Simulation summary

the reaction HCOOH* → HCO* + OH* on Mo(110) precovered with 2.3 (EtCp) per nm² (1.75 nm² cell) was studied in rev-vdW-DF2 (remark: this method missed its lab check on clean surfaces' barriers; the clean surface's cell may differ in width), where its ETS(covered) − ETS(clean), both relative to the gas phase equals 0.32 eV.

the reaction Ru(C2H5)Cp(CO)2* → Ru(C2H5)(CO)2* + (Cp)* on Ru(10-15) precovered with 4.1 C2H5 per nm² (1.69 nm² cell) was studied in RPBE//rev-vdW-DF2 (remark: the barrier may be far too high, as the path may not begin at the reactant's lowest pose; the saddle has no imaginary mode on a rigid slab; DFT didn't follow the whole path; it binds differently on the clean surface; the clean surface's value is doubtful), where its ETS(covered) − ETS(clean), both relative to the gas phase equals 2.95 eV.

the reaction Ir(EtCp)(cod)* → Ir(EtCp)* + cod* on Ir(111) precovered with 3.7 CO per nm² (1.61 nm² cell, cod: 1,5-cyclooctadiene) was studied in optB88-vdW//rev-vdW-DF2 (remark: the same calculation in rev-vdW-DF2 missed its lab check on clean surfaces' barriers; the barrier may be too high, as the path starts above the reactants' lowest state; a lower path, on which other bonds change too, may exist; DFT didn't follow the whole path; it binds differently on the clean surface; the clean surface's value is doubtful), where its ETS(covered) − ETS(clean), both relative to the gas phase equals 0.03 eV.

Within RPBE//rev-vdW-DF2, the splitting of surface-bound HCOOH into surface-bound COOH and H on the rhodium (211) surface already carrying 1.7 cyclopentadienyl ligands per square nanometer (1.78 nm² cell) (remark: the barrier may be too high, as the path starts above the reactants' lowest state; the layer rearranges into a higher form than its reference, and a lower one may exist; the search may have missed a lower arrangement of the layer; the saddle is mainly another motion than the bond's breaking; the clean surface's cell may differ in width) is found to have an ETS(covered) − ETS(clean), both relative to the gas phase of 0.69 eV.

the splitting of surface-bound SiH3CH3 into adsorbed SiH2CH3 and one hydrogen adatom on the silicon-terminated (111) face of CoSi2 precovered with 5.4 cobalt atoms per square nanometer (1.12 nm² cell) was studied in r2SCAN+rVV10//rev-vdW-DF2 (remark: the same calculation in rev-vdW-DF2 missed its lab check on clean surfaces' barriers; the saddle has no imaginary mode on a rigid slab; may include the slab's own magnetism; it binds differently on the clean surface; the top lies below the separated reactants or products), where its ETS(covered) − ETS(clean), both relative to the gas phase equals -1.73 eV.

Within optB88-vdW//rev-vdW-DF2, scission of Si3H8* into SiH3SiH2* and SiH3* on Si-terminated MoSi2 (112) in its tetragonal form, precovered with 9.7 CO per nm² (1.24 nm² cell) (remark: the same calculation in rev-vdW-DF2 missed its lab check on clean surfaces' barriers; the layer has a lower arrangement that the search missed; the surface itself rearranges; counts from the reactant's rearranged layer; may include a further rebuilding of the surface; only an estimate, as no saddle converged; it binds differently on the clean surface) is found to have an ETS(covered) − ETS(clean), both relative to the gas phase of 2.16 eV.

Within rev-vdW-DF2, the reaction SiH3N(CH3)2* → SiH2N(CH3)2* + H* on Si-terminated IrSi(011) (axes b < a < c) precovered with 2.5 CH2CHCH2 per nm² (1.57 nm² cell) (remark: this method missed its lab check on clean surfaces' barriers; the layer rearranges into a higher form than its reference, and a lower one may exist; the clean surface's value is doubtful) is found to have an ETS(covered) − ETS(clean), both relative to the gas phase of 1.14 eV.